DFT results

tetragonal CrRh in P4/mmm, (110) slab, thickness t = 7.4 Å by DFT (LDA) (remark: doubtful) -> DOS within ~0.2 eV of E_F 1.558 states/eV per atom, DOS spin polarization near E_F 2.59 %, maximum atom-resolved spin moment 2.830 Bohr magnetons
tetragonal HfZrMo in I4mm, (100) slab, thickness t = 5.0 Å by r2SCAN+SOC -> DOS within ~0.2 eV of E_F 1.231 states/eV per atom
trigonal NiAgBi₂ in P3̄m1 by DFT-HSE06 -> DOS within ~0.2 eV of E_F 0.313 states/eV per atom, Fermi-surface average of v_F 8.847 10⁵ m/s
hexagonal AuCu₅ in P6̄2m, (101̄0) slab, thickness t = 15.6 Å by DFT-r2SCAN (remark: doubtful) -> DOS within ~0.2 eV of E_F 0.296 states/eV per atom
rhombohedral MgScPd₄Ga₂ in R3̄m, (101̄0) slab, thickness t = 5.1 Å by DFT-r2SCAN -> DOS within ~0.2 eV of E_F 0.444 states/eV per atom
orthorhombic TaNi₂Te₂ in Pnma, nanosheet, layer count 1 by HSE06+D3(BJ) -> DOS within ~0.2 eV of E_F 0.319 states/eV per atom
Pd8AuZn2 in C2/m, (001) surface, 11.8 Å film by r2SCAN+SOC -> DOS within ~0.2 eV of E_F 0.801 states/eV per atom
monoclinic Fe₂CoPt₃ in P2/m, (110) slab, thickness t = 9.2 Å by r2SCAN+rVV10 -> DOS within ~0.2 eV of E_F 0.608 states/eV per atom, DOS spin polarization near E_F -55.51 %, maximum atom-resolved spin moment 3.450 Bohr magnetons
monoclinic Zr₃Ta₂C₅ in C2/m, (100) slab, thickness t = 4.7 Å by TM -> DOS within ~0.2 eV of E_F 0.919 states/eV per atom
Sc5SiTe4 in I4/m, (100) surface, 13.6 Å film by r2SCAN+D3(BJ)-ATM -> DOS within ~0.2 eV of E_F 0.653 states/eV per atom
Fe₂Co₂Ge, (0001)-oriented film, roughly 12 angstroms thick, using the ordered phase's crystallographic axes, outermost iron atoms replaced by nickel by GAM -> DOS within ~0.2 eV of E_F 0.889 states/eV per atom, DOS spin polarization near E_F -58.44 %, maximum atom-resolved spin moment 2.809 Bohr magnetons
monoclinic LaPtGeSi in P2₁/m, (010) slab, thickness t = 13.0 Å by r2SCAN+D3(BJ)-ATM+SOC -> DOS within ~0.2 eV of E_F 0.417 states/eV per atom
rhombohedral ordered In₀.₅Ga₀.₅As in R3̄m, (112̄0) slab, thickness t = 5.8 Å by DFT-HSE06 -> DOS within ~0.2 eV of E_F 0.285 states/eV per atom
HfZrSeTe3 in Cm by r2SCAN+D3(BJ) -> DOS within ~0.2 eV of E_F 0.125 states/eV per atom
rhombohedral ScCu₄P₂ in R3̄m, (112̄0) slab, thickness t = 9.8 Å by HSEsol -> DOS within ~0.2 eV of E_F 0.214 states/eV per atom
hexagonal MgScCu₂ in P6₃/mmc, (101̄0) slab, thickness t = 3.8 Å by r2SCAN+rVV10 -> DOS within ~0.2 eV of E_F 0.695 states/eV per atom